Task: estimate the r²SCAN result for Sn₂Ag₈Mg [#71].
Answer: volume-normalised absorption cross-section of a small spherical particle in water over 400–700 nm 21 μm²/μm³ and volume-normalised absorption cross-section of a small spherical particle in water over 700–1350 nm 2.0 μm²/μm³

Task: estimate the r²SCAN result for Ni₇Ca₂P₄ [#31].
Answer: volume-normalised absorption cross-section of a small spherical particle in water over 400–700 nm 23 μm²/μm³ and volume-normalised absorption cross-section of a small spherical particle in water over 700–1350 nm 6.0 μm²/μm³

Task: estimate the r2SCAN+rVV10 result for Sn₃Se₄ [#166].
Answer: volume-normalised absorption cross-section of a small spherical particle in water over 400–700 nm 7.2 μm²/μm³ and volume-normalised absorption cross-section of a small spherical particle in water over 700–1350 nm 10 μm²/μm³

Task: estimate the r2SCAN+rVV10 result for Bi₂PdSr [#129].
Answer: volume-normalised absorption cross-section of a small spherical particle in water over 400–700 nm 32 μm²/μm³ and volume-normalised absorption cross-section of a small spherical particle in water over 700–1350 nm 5.4 μm²/μm³